With ωB97X-D3(BJ), we obtain for gaseous Se(SiH3)2 (name: bis(silyl)selenium) a center–ligand internuclear distance R(Se–Si) of 2.265 Å and a θ_Si-Se-Si of 92 degrees. With LDA, we obtain for Al,Ti-codoped polar orthorhombic (Pca2_1) HfO2 with Al on 12.5% and Ti on 6.25% of the cation sites and compensating vacancies on 3.12% of the O sites (unstressed, a single quasi-random Hf26Al4Ti2O62 supercell, uniform P reversal in which polar and spacer layers trade places) (remark: the same calculation in r2SCAN+rVV10 missed its lab check; the polar phase is strongly distorted; real films switch at far lower fields) an Ec,int from the path's maximum slope, forward direction of 8.5 MV/cm and an ideal coercive field from the steepest point of the switching energy profile, backward of 12.2 MV/cm. With r²SCAN+rVV10, we obtain for the reaction [C2H5O]* + MoF6 → F* + [C2H5O]MoF5 at a full inhibitor layer of ethanol (bound by EtOH + OH* → C2H5O* + H2O; 3.4 per nm²) on amorphous SiO2 with 4.1×10¹⁴ OH/cm² (1.45 nm² supercell) (remark: one patch of a glass that a learned potential made; the slab has a lower form) a partial charge of the reacting Si atom at the transition state from Bader analysis of 3.35 e, a partial charge of the reacting O atom at the transition state from Bader analysis of -1.08 e, a partial charge of the reacting Mo atom at the transition state from Bader analysis of 3.14 e and a partial charge of the reacting F atom at the transition state from Bader analysis of -0.81 e. With ωB97M-V//ωB97X-D3(BJ), we obtain for bond cleavage in the gas-phase Se(NH2) anion yielding neutral Se and the NH2 anion (remark: not checked against measurements) a dissociation energy (T = 0 K) of 3.39 eV. Calculations on a C atom (in C8H20N2Si; bonded to N and 3 C; C-N 1.51 Å, C-C 1.52 to 1.53 Å) of reacted SiH2(NHtBu)2 (split into C8H21N2Si (on Ru) and H (on Ru)) on bare (0001)-oriented ruthenium surface (adsorbed at a surface density of 0.63 × 10¹⁴ per cm²) with r²SCAN ΔSCF on r²SCAN+rVV10 geometries (remark: not checked against measurements; other products may be lower) yield a core-level C 1s binding-energy shift (relative to C bonded to N and 3 C in gaseous SiH2(NHtBu)2, after adding the adsorbate-free surface's work function) of -0.33 eV, an initial-state part of the C 1s shift (relative to C bonded to N and 3 C in gaseous SiH2(NHtBu)2, after adding the adsorbate-free surface's work function) of 1.67 eV and a final-state (screening) part of the C 1s shift (relative to C bonded to N and 3 C in gaseous SiH2(NHtBu)2, after adding the adsorbate-free surface's work function) of -2.00 eV. With rev-vdW-DF2, we obtain for the reaction Ti(N(CH3)2)2(Cp)* → Ti(N(CH3)2)(Cp)* + N(CH3)2* on Al-terminated Al3Ti(110) (remark: this method missed its lab check) an activation energy (Ea) relative to the adsorbed reactant state of 0.55 eV. Calculations on the H-O pair (H(i)–O(i)) in c-silicon (charge +1, Cs symmetry, local vibrational mode: the highest of 4, an asymmetric Si-H-Si stretch) with HSE06 at r²SCAN's lattice (remark: rough, as the stretch pulls hard on its neighbours) yield a harmonic frequency calculated in the 64-atom host supercell with one k-point of 1934 cm-1. Calculations on gaseous W(C6H6)(CO)2 (name: (benzene)dicarbonyltungsten) with binary-encounter-Bethe (BEB) theory on Hartree-Fock orbitals with an ωB97M-V threshold (remark: not checked against measurements; Hartree-Fock's electronic state may differ from DFT's) yield a total electron-impact ionization cross section at 50 eV of 23.2 Å², a total electron-impact ionization cross section at 70 eV of 24.5 Å², a total electron-impact ionization cross section at 100 eV of 23.9 Å², a total electron-impact ionization cross section at 200 eV of 19.2 Å², a total electron-impact ionization cross section at 500 eV of 11.4 Å² and a total electron-impact ionization cross section at 1000 eV of 6.93 Å².